Within HSE06 on r²SCAN geometries, an O atom (bonded to 4 Zn at 1.93 to 2.07 Å) in a-In-Zn-O (cation ratio In:Zn = 1:3) (undefected host, quenched structure no. 7) (remark: such values missed their lab check; a learned potential made the glass) is found to have a ¹⁷O C_Q of -1.42 MHz.
Within r²SCAN on HSE06 geometries, Ca on Ga's site next to Ge on Ga's site in wurtzite GaN (P63mc) (charge +1, spin 1/2, about C1 symmetry, nucleus: Ga with 4 N at 1.92 to 1.96 Å, 1.96 Å from the atom with the most spin, the lower in isotropic coupling's size of 2 such) (remark: the isotropic part lacks core polarization; in a test radical the isotropic part was over 25% off the all-electron value) is found to have an A<sub>iso</sub>(⁶⁹Ga) of -92.2 MHz and a dipolar hyperfine coupling T(⁶⁹Ga) (A∥ = A<sub>iso</sub> + 2T) of 2.22 MHz.
Within GGA-PBEsol, the band of the O-H stretch of weakly hydrogen-bonded OH bonded to In and Si (one mode per cell) at the reacting site after the step O-SiMe3* + InMe3 → O-InMe2* + SiMe4 (earlier: SiMe3(NMe2) binds at O-H and loses NMe2 as HNMe2) on α-cristobalite SiO<sub>2</sub>(101) with a single-silanol density of 4.9 nm⁻² (lateral cell size 1.6 nm²) (remark: not checked against measurements; another conformer than in r2SCAN+rVV10; the product may have lower forms; rough, from few k-points) is found to have an infrared band strength per cell, summed over the two in-plane axes of 760 km/mol.
Within rev-vdW-DF2, the band of the C-C stretch of CH bonded to two C and Ru (mixed with the bend of CH bonded to two C and Ru; the higher in wavenumber of 2 such; 4 modes per cell) at the reacting site after the step RuCp2 → C10H9Ru* + H* (RuCp2 dissociates at a C-H bond of a ring) on p(2×2)-O on Ir(111) at a quarter monolayer in fcc hollows (lateral cell size 1.0 nm²) (remark: the product may have lower forms) is found to have a bond length averaged over the stretching bonds of 1.432 Å.